Computed values

When an N atom (bonded to 3 Si at 1.75 to 1.79 Å; 1.8 Å from the defect's centre; 1.3 Å into the amorphous Si3N4 from the interface) at a Si dangling bond (backed by three N) (charge 0; spin moment 1 μB; 2.4 Å into the amorphous Si3N4 from the interface) in a stack of SiO2 on Si3N4 (model 2) is calculated with r²SCAN ΔSCF on HSE06 geometries (remark: atoms' shifts narrowly missed their lab check; one small model of the interface; the mean of any spin-split line), the core-level N 1s binding-energy shift (relative to the same atom without the defect) is -0.03 eV.

When a surface N atom (bonded to 4 Ga; 0.8 Å below the surface's top heavy atom; N-Ga 1.88 to 1.99 Å; one of 9 alike) of GaN(0001), with H on three in four of the top Ga atoms is calculated with HSE06 ΔSCF on r²SCAN+rVV10 geometries (remark: its lab check passed, but had no case like this; the slab has an unscreened polarization field; the slab's own field lowers the top's lines by roughly 0.2 eV against the substrate's), the core-level N 1s binding-energy shift (relative to the substrate's own line) is -0.02 eV.

When an N atom (bonded to H and 2 C, and to Si of the surface) of intact adsorbed HNMe2 on 2×1-reconstructed Si(100) slab with both atoms of every dimer singly F-terminated (0.85 nm⁻² coverage) is calculated with HSE06 ΔSCF on r²SCAN+rVV10 geometries (remark: not checked against measurements), the core-level N 1s binding-energy shift (relative to N bonded to H and 2 C in gaseous HNMe2) is 1.63 eV.

We ran PBEsol ΔSCF on r²SCAN+rVV10 geometries on an N atom (in C3H8HfN; bonded to 2 C and Hf) of the adsorbed product of the step O-H* + (O)2Hf(NEtMe)2* → (O)3Hf(NEtMe)* + HNEtMe (earlier: Hf(NEtMe)4 binds at O-H and loses NEtMe as HNEtMe, then the grafted group loses NEtMe as HNEtMe to another O-H) on hydroxylated α-Al2O3(0001) termination with 15.3 μ-OH/nm² (0.73 nm⁻² coverage) (remark: not checked against measurements; the product may have lower forms) and found that its core-level N 1s binding-energy shift (relative to N bonded to 2 C and Hf in gaseous Hf(NEtMe)4) is -1.17 eV.

We ran r²SCAN ΔSCF on r²SCAN+rVV10 geometries on an N atom (bonded to 2 C and Zr; one of 2 alike) of intact adsorbed Zr(NMe2)4 on Mo(110), with half a layer of O in threefold hollows (2×1) (coverage 0.89 per nm²) (remark: not checked against measurements; partly dissociated, with a bond stretched by over 18%; the hole is probably overscreened in this small cell) and found that its core-level N 1s binding-energy shift (relative to N bonded to 2 C and Zr in gaseous Zr(NMe2)4, after adding the adsorbate-free surface's work function) is 0.23 eV and its final-state (screening) part of the N 1s shift (relative to N bonded to 2 C and Zr in gaseous Zr(NMe2)4, after adding the adsorbate-free surface's work function) is -1.44 eV.

When an N atom (in C4H12NOSi; bonded to 2 C and Si; accepting an H bond from O) of the adsorbed product of the step O-SiH2(NEt2)* + N2O → O-SiH(NEt2)(OH)* + N2 (earlier: SiH2(NEt2)2 binds at O-H and loses NEt2 as HNEt2) on (101)-oriented α-cristobalite SiO2 with a single-silanol surface concentration of 4.9 × 10¹⁴ cm⁻² (0.61 nm⁻² coverage) is calculated with PBEsol ΔSCF on r²SCAN+rVV10 geometries (remark: not checked against measurements; the product may have lower forms), the core-level N 1s binding-energy shift (relative to N bonded to 2 C and Si in gaseous SiH2(NEt2)2) is 0.46 eV.

When the complex formed by a vacant Al site and a C-for-N substitution (VAl–CN) in wurtzite aluminium nitride (charge -2, atom: N with 3 Al at 1.80 to 1.82 Å, 2.1 Å from the defect) is calculated with PBEsol ΔSCF on r²SCAN geometries (remark: such values missed their lab check), the core-level N 1s binding-energy shift (relative to the perfect crystal) is -2.48 eV.

We ran r²SCAN ΔSCF on the complex formed by a vacant N site and a Mg-for-Si substitution (VN–MgSi) in β-trisilicon tetranitride in P63/m (charge -1, on the N site with 3 Si at 1.73 Å, atom: N with 2 Si at 1.65 to 1.66 Å and 1 Mg at 1.94 Å, 1.9 Å from the defect) (remark: such values missed their lab check) and found that its core-level N 1s binding-energy shift (relative to the same site in the perfect crystal) is -2.15 eV, its core-level N 1s binding-energy shift (relative to the mean over N's sites in the perfect crystal) is -2.05 eV, its initial-state part of the N 1s shift (relative to the same site in the perfect crystal) is -2.14 eV and its final-state (screening) part of the N 1s shift (relative to the same site in the perfect crystal) is -0.01 eV.

When an N atom (in C6H18N3Si; bonded to 2 C and Si; one of 3 alike) of reacted SiH(NMe2)3 (split into C6H18N3Si (on O) and H (on Ru)) on Ru(0001), with a quarter layer of O in hcp hollows (2×2) (coverage 0.99 per nm²) is calculated with r²SCAN ΔSCF on r²SCAN+rVV10 geometries (remark: not checked against measurements; other products may be lower; the hole is probably overscreened in this small cell), the core-level N 1s binding-energy shift (relative to N bonded to 2 C and Si in gaseous SiH(NMe2)3, after adding the adsorbate-free surface's work function) is 0.35 eV and the final-state (screening) part of the N 1s shift (relative to N bonded to 2 C and Si in gaseous SiH(NMe2)3, after adding the adsorbate-free surface's work function) is -1.78 eV.

When an N atom (in H7NSi3; bonded to 3 Si, and to Al of the surface) of reacted trisilylamine (split into H7NSi3 (on Al and Ni) and 2 × H (on Ni)) on bare, unpassivated (110) NiAl (1.08 nm⁻² coverage) is calculated with PBEsol ΔSCF on r²SCAN+rVV10 geometries (remark: not checked against measurements; other products may be lower), the core-level N 1s binding-energy shift (relative to N bonded to 3 Si in gaseous SiH3(NSi2H6), after adding the adsorbate-free surface's work function) is -1.30 eV.

We ran r²SCAN ΔSCF on r²SCAN+rVV10 geometries on an N atom (in C2H7HfNO; bonded to 2 C and Hf, and to Hf of the surface) of the adsorbed product of the step (O)2Hf(NMe2)2* + H2O → (O)2Hf(NMe2)(OH)* + HNMe2 (earlier: Hf(NMe2)4 binds at O-H and loses NMe2 as HNMe2, then the grafted group loses NMe2 as HNMe2 to another O-H) on hydroxyl-covered monoclinic HfO2(-111) with OH densities of 2.3 nm⁻² (terminal) and 2.3 nm⁻² (bridging) (0.76 nm⁻² coverage) (remark: not checked against measurements; the product may have lower forms) and found that its core-level N 1s binding-energy shift (relative to N bonded to 2 C and Hf in gaseous Hf(NMe2)4) is 0.27 eV, its initial-state part of the N 1s shift (relative to N bonded to 2 C and Hf in gaseous Hf(NMe2)4) is 1.28 eV and its final-state (screening) part of the N 1s shift (relative to N bonded to 2 C and Hf in gaseous Hf(NMe2)4) is -1.01 eV.

We ran HSE06 ΔSCF on an N atom (bonded to 3 Si at 1.74 to 1.78 Å; 2.9 Å from the defect's centre; 4.2 Å into the amorphous Si3N4 from the interface at the Ga face (0001) of GaN) at an N vacancy (charge 0; spin moment 1 μB; 5.1 Å into the amorphous Si3N4 from the interface at the Ga face (0001) of GaN) in a stack of Si3N4 on the polar planes of GaN (remark: atoms' shifts narrowly missed their lab check; one small model of the interface; the mean of any spin-split line; includes a wider rearrangement of the stack; atoms move off their sites; includes this model's interface dipole) and found that its core-level N 1s binding-energy shift (relative to the mean line inside the GaN without the defect) is 0.05 eV.

We ran r²SCAN ΔSCF on r²SCAN+rVV10 geometries on an N atom (bonded to 2 C and Zr) of intact adsorbed Zr(NEtMe)4 on CoSi2(111) without adsorbates, its outer trilayer consisting of one Co plane between two Si planes (0.91 nm⁻² coverage) (remark: not checked against measurements; the hole is probably overscreened in this small cell) and found that its core-level N 1s binding-energy shift (relative to N bonded to 2 C and Zr in gaseous Zr(NEtMe)4, after adding the adsorbate-free surface's work function) is 0.58 eV and its final-state (screening) part of the N 1s shift (relative to N bonded to 2 C and Zr in gaseous Zr(NEtMe)4, after adding the adsorbate-free surface's work function) is -1.57 eV.

When an N atom (bonded to 3 Si at 1.75 to 1.79 Å; 4.4 Å into the amorphous Si3N4 from the interface) in a stack of Si3N4/Si(001) interface is calculated with PBEsol ΔSCF on HSE06 geometries (remark: atoms' shifts narrowly missed their lab check; one small model of the interface), the core-level N 1s binding-energy shift (relative to the mean line inside the amorphous Si3N4) is 0.10 eV, the initial-state part of the N 1s shift (relative to the mean line inside the amorphous Si3N4) is 0.18 eV and the final-state (screening) part of the N 1s shift (relative to the mean line inside the amorphous Si3N4) is -0.08 eV.

When an N atom (bonded to 2 H and N, and to Cu of the surface) of intact adsorbed Me2NNH2 on bare Cu(111) (coverage 1.14 per nm²) is calculated with RPBE ΔSCF on r²SCAN+rVV10 geometries (remark: not checked against measurements), the core-level N 1s binding-energy shift (relative to N bonded to 2 H and N in gaseous Me2NNH2, after adding the adsorbate-free surface's work function) is -0.10 eV.

We ran r²SCAN ΔSCF on r²SCAN+rVV10 geometries on an N atom (bonded to 2 C and Hf, and to Ga of the surface) of intact adsorbed Hf(NMe2)4 on OH-terminated amorphous InGaZnO4 (6.9 OH nm⁻²) (0.86 nm⁻² coverage) (remark: not checked against measurements; one small patch, and a learned potential made the glass; the surface is metastable, as it has a lower form) and found that its core-level N 1s binding-energy shift (relative to N bonded to 2 C and Hf in gaseous Hf(NMe2)4) is 0.44 eV, its initial-state part of the N 1s shift (relative to N bonded to 2 C and Hf in gaseous Hf(NMe2)4) is 1.36 eV and its final-state (screening) part of the N 1s shift (relative to N bonded to 2 C and Hf in gaseous Hf(NMe2)4) is -0.92 eV.